Calculated properties

Crystal	Space group	System	Theory	Remark	Result
diamond (C)	-	sulfur-sulfur pair (S_C–S_C), q = +1, point group C_2h	PBEsol at r2SCAN's lattice	-	mean distance from S to 3 C neighbours (for the other of the defect's two S) 1.710 Å; mean distance from S to 3 C neighbours (for one of the defect's two S) 1.710 Å
reaction of the F⁻ anion with SiF3–OSiH3 (model compound for SiO2) that cleaves the Si–O linkage in water	-	6 additional explicit H₂O, etchant at 1 mol L⁻¹, associative reaction path	ωB97M-V/C-PCM//B3LYP-D4	this method missed its lab check	Gibbs energy of the product complex relative to the separated reactants (25 °C) -31.8 kJ/mol
monoclinic HfO2	P21/c	C on O's site next to Sc on Hf's site, charge +2, spin 1/2, on the O site with 3 Hf at a mean 2.08 Å, about C1 symmetry, nucleus: Hf with 6 O at 2.07 to 2.20 Å and 1 C at 2.29 Å, 2.29 Å from the atom with the most spin	HSE06	-	net spin on the atom (in its Voronoi cell) 0.100 electrons; net s spin on the atom (in its PAW sphere) 0.001 electrons; net p spin on the atom (in its PAW sphere) 0.006 electrons; net d spin on the atom (in its PAW sphere) 0.085 electrons
amorphous InGaZnO4 with 6.9 OH/nm²	-	band of the W-O stretch of O bonded to Ga and W (mixed with the Ga-O stretch of O bonded to Ga and W; one mode per cell) at the reacting site after the step O-H* + WF6 → O-WF5* + HF, 1.2 nm² per periodic cell	r2SCAN+rVV10	such values missed their lab check in r2SCAN+rVV10; one small patch, and a learned potential made the glass; the product may have lower forms	harmonic wavenumber 873 cm-1; harmonic wavenumber with D in place of H 875 cm-1
sandwich of m-phase HfO2(010) between tungsten (110) slabs (oxygen content raised by 5.6 atoms per nm²)	-	O atom (bonded to 1 W at 1.96 Å and 2 Hf at 2.04 to 2.36 Å; 2.4 Å from the defect's centre; 2.2 Å into the monoclinic HfO2(010) from the electrode's outer plane) at interstitial O (1.3 Å outside the electrode's outer plane) in a stack	LAK ΔSCF on r2SCAN geometries	atoms' shifts narrowly missed their lab check; one small model of the interface; the oxide's binding energies are probably too high	core-level O 1s binding energy (from the Fermi level, calibrated to one measured line) 529.93 eV
Si-C bond-breaking step in wet etching of low-k SiCOH (modeled by the Si(OH)2F-CH3 cluster) by H3PO4 in water	-	3 additional explicit H₂O, etchant at 1 mol L⁻¹, associative reaction path	ωB97M-V/SMD//B3LYP-D4	this method missed its lab check	Gibbs energy barrier at 25 °C (largest rise from the reactants or any minimum reached first) 170.1 kJ/mol; log10 of the Eyring rate per bond in s⁻¹ (25 °C, 1 mol/L of etchant) -17.0; log10 of the second-order Eyring rate constant per bond in L mol⁻¹ s⁻¹ (25 °C, dilute limit) -17.0
glassy Si2N2O	-	reaction Si-N + HCl → Si-Cl + H-N of one molecule with one Si-N bond, attack on Si bonded to 1 O and 3 N, at one 1.73 Å bond chosen for a low-energy TS, the leaving N linking 3 Si with angles of 93° and 156° to that bond	r2SCAN+rVV10	this method missed its lab check on reaction energies; a learned potential made the glass; the attacked bond doesn't fully break	reaction energy (from the free gas and the empty glass, negative if favourable) -0.02 eV
the reaction H2* → 2 H* on Ru(10-15) precovered with 2.4 PhEt per nm²	-	1.69 nm² cell, PhEt: ethylbenzene	harmonic transition-state theory on r2SCAN+rVV10//rev-vdW-DF2	the same calculation in rev-vdW-DF2 missed its lab check on clean surfaces' barriers; getting through the layer probably has a higher barrier; no saddle, as the path falls straight to the products	log10 of the backward rate constant in s⁻¹ (300 °C, per site at unit coverages) 1.4; log10 of the reaction probability per collision from the gas (300 °C, if the layer doesn't block it) -0.8
(10-10)-oriented AlN functionalized with a single NH2 at every surface Al site and a single H at every surface N site	-	reaction N-AlMeCl* + H → N-AlCl* + CH4 (ligand's removal by a hydrogen atom; following N-H* + AlMe2Cl → N-AlMeCl* + CH4; the grafted Al is bonded to one N and one NH2 of the surface), A_cell = 0.93 nm²	rev-vdW-DF2//r2SCAN+rVV10	not checked against measurements	activation barrier (from the adsorbed state) 0.64 eV; transition-state energy (relative to the separated reactants) 0.51 eV; reverse barrier (from the adsorbed products) 2.07 eV; overall barrier (largest rise from any state to a later one, desorption included) 0.64 eV
freestanding (0001)-oriented α-Al2O3 (corundum structure, R-3c) film 7 cation layers thick	-	1 substitutional La on Al sites per 78 Å² cell, cation layer 2, no adsorbates, 2×2 in-plane supercell, hkl relative to a 4.8 Å × 4.8 Å × 13.0 Å cell	one-shot HSE06 on r2SCAN+rVV10 orbitals and geometries	not checked against measurements; the k-mesh can miss a band edge	ionisation energy (face near the dopants) 5.58 eV; ionisation energy (far face) 6.62 eV; electron affinity (face near the dopants) 0.82 eV; electron affinity (far face) 1.86 eV; calculated band gap (counting any surface states) 4.76 eV
TS for inward diffusion of B into FM Ni(111)	-	2.1 boron atoms nm⁻², on the path linking the energetically preferred shallow (≤ 2.15 Å) and deeper (2.15–4.3 Å) subsurface positions	rev-vdW-DF2	-	vibrational frequency of B in the fixed host (lower of two modes across the path) 453 cm⁻¹; vibrational frequency of B in the fixed host (higher of two modes across the path) 678 cm⁻¹
Y_Zr in a-Ni50Zr50	-	sample mean, one value per site	PBEsol on r2SCAN geometries	not checked against measurements; a learned potential made the glass; only 2 sites gave a value	substitution energy (against bulk Y and bulk Zr) 0.40 eV
gaseous Rh(iPr-amd)(C2H4)	-	name: (N,N'-diisopropylacetamidinato)(ethylene)rhodium	B2GP-PLYP-D3(BJ)//ωB97X-D3(BJ)	not checked against measurements	adiabatic ionization energy 6.46 eV; vertical electron affinity 0.29 eV; adiabatic electron affinity 0.86 eV; anion vertical detachment energy 1.79 eV
gaseous V(NEtMe)3	-	name: tris(ethylmethylamido)vanadium	G0W0@ωB97X-D3(BJ)//ωB97X-D3(BJ)	not checked against measurements	binding energy of occupied level 19 (counted from the highest, with levels of like energy grouped) 15.0 eV; binding energy of occupied level 20 (counted from the highest, with levels of like energy grouped) 15.3 eV; binding energy of occupied level 21 (counted from the highest, with levels of like energy grouped) 15.6 eV; binding energy of occupied level 22 (counted from the highest, with levels of like energy grouped) 15.8 eV; binding energy of occupied level 23 (counted from the highest, with levels of like energy grouped) 19.0 eV; binding energy of occupied level 24 (counted from the highest, with levels of like energy grouped) 21.1 eV
In vacancy close to the interface between Al2O3 and the cation-terminated (001) surface of In0.5Ga0.5As	-	6.4 Å into the In0.5Ga0.5As from interface 2, the lower cation-terminated (001) face of In0.5Ga0.5As against Al2O3, at a site bonded to 4 As	r²SCAN	one site in one model; a metastable level in HSE06; the defect moves or rebonds away from this site; the same calculation in HSE06 missed its lab check	transition level above valence band of In0.5Ga0.5As (0/-1) 0.01 eV
ordered Hf0.5Zr0.5O2	Pc	scandium-titanium pair (Sc_Hf–Ti_Hf), polar orthorhombic phase, Hf and Zr in alternate (001) planes, charge 0, spin 1/2, about C1 symmetry, nucleus: O with 1 Hf at 2.02 Å, 1 Zr at 2.13 Å and 1 Sc at 2.16 Å, 2.71 Å from the atom with the most spin	DD-PBE0 on HSE06 geometries	a lower, rearranged state exists	isotropic ¹⁷O hyperfine coupling a -6.35 MHz; axial ¹⁷O hyperfine coupling b (A∥ = a + 2b) -6.91 MHz; net spin on the atom (in its Voronoi cell) 0.039 electrons